DFT results

Compound & Case & Functional & Remark & Result \\
\hline
Mo(C2H5)(ads) → Mo(ads) + C2H5(ads) on Mo(110) & - & rev-vdW-DF2 & - & stretched Mo-C bond length in the TS geometry (bond breaking) 2.60 Å; magnitude of the TS imaginary frequency with the slab atoms held fixed 13 cm-1; net adsorbate charge at the transition state from Bader analysis -0.41 e; ZPVE correction to the forward barrier height -0.02 eV \\
gas-phase reaction SiCl3(CH2CH2CH3) + SiF(OSiH3)3 → SiFCl2(CH2CH2CH3) + SiCl(OSiH3)3 & second reactant: a molecular model of a fluoride; surface modeled: silica & CCSD(T)//ωB97X-D3(BJ) & not checked against measurements & 298 K reaction enthalpy 3.6 kJ/mol \\
polar orthorhombic Hf0.5Zr0.5O2 (space group 29) with cation-site Y at 6.25% and compensating O vacancies on 1.56% of the O sublattice & (001) film at +3% biaxial strain, one quasi-random Hf15Zr15Y2O63 cell, lowest unconstrained path found for polarization reversal in 32 formula units & r2SCAN+rVV10 & not checked against measurements; the path passes a structure below both polar states; its saddle is one of uniform reversal & polarization switching barrier 16.3 meV per formula unit \\
NO(ads) on Rh(111) & - & optB88-vdW//rev-vdW-DF2 & the same calculation in rev-vdW-DF2 missed its lab check & energy of adsorption (negative = exothermic) -2.60 eV; ΔEf (vs. NH3(g), H2O(g), H2(g)) 1.49 eV \\
β-phase Ga2O3 (010) facet with a hydroxyl layer of 5.8 terminally bound and 5.8 bridge-bonded OH per nm² & C atom (in C9H24HfN3; bonded to 3 H and N; one of 3 alike) of the adsorbed product of the step O-H* + Hf(NEtMe)4 → O-Hf(NEtMe)3* + HNEtMe, coverage 0.73 per nm² & PBEsol ΔSCF on r2SCAN+rVV10 geometries & its lab check passed, but had no case like this; the product may have lower forms & C 1s XPS peak position on a binding-energy scale zeroed at the adsorbate-free surface's vacuum level and calibrated with one measured line 289.75 eV \\
the Σ21 (4-21)[11-2] symmetric tilt grain boundary in bcc Nb & - & DFT-PBEsol & the same calculation in r2SCAN missed its lab check & grain boundary energy 1.289 J m-2 \\
gaseous Mo(NH3) & name: amminemolybdenum & CCSD(T)//ωB97X-D3(BJ) & not checked against measurements; a ground state's spin is unsure & ionization energy without geometry relaxation 5.61 eV; adiabatic ionization energy (AIE) 5.40 eV; E(neutral) − E(anion) with both at the neutral equilibrium geometry 0.42 eV \\
isolated neutral He–Mo atom pair & lowest electronic state found, spin-unrestricted & scalar-relativistic r2SCAN & - & expectation value of the S² operator with the atoms 1.3 Å apart 6.00; expectation value of the S² operator with the atoms 1.4 Å apart 12; expectation value of the S² operator with the atoms 1.5 Å apart 12; expectation value of the S² operator with the atoms 1.6 Å apart 12; expectation value of the S² operator with the atoms 1.8 Å apart 12; expectation value of the S² operator with the atoms 2 Å apart 12 \\